First-principles data

DFT (r2SCAN) gives LiSr₂Mg₃ (P6₃/mmc, #194) a width of the spectral range with hyperbolic behavior of 0.00 eV, a C* (CIE L*C*h) of 18, a lightness in CIE L*a*b* colour space of 91, a CIE a* of -3, a b* component in CIE L*a*b* color space of 17 and a minimum ħω_p over polarizations of 3.86 eV.
DFT (r2SCAN) gives AuGa₈ (R3̄m, #166) a width of the spectral range with hyperbolic behavior of 0.00 eV, a C* (CIE L*C*h) of 1, a lightness in CIE L*a*b* colour space of 96, a CIE a* of 0.00, a b* component in CIE L*a*b* color space of -1 and a minimum ħω_p over polarizations of 8.09 eV.